First-principles data

compound; case; method; remark; result
aqueous [CoCl5(OH)]³⁻; octahedral, singlet; ωB97M-V/SMD//B3LYP-D4 with no outer waters; a closed shell was kept, though an open one is lower; "minimum Co–Cl Wiberg bond order 0.35; greatest Wiberg index W(Co–Cl) 0.42; WBO(Co–OH) 0.49"
aqueous [CoCl3(H2O)3]; octahedral, singlet; ωB97M-V/SMD//B3LYP-D4 with no outer waters; -; "minimum Co–Cl Wiberg bond order 0.46; greatest Wiberg index W(Co–Cl) 0.57; Co–Ow Wiberg bond index (min) 0.25; largest Co–water Wiberg bond order 0.33"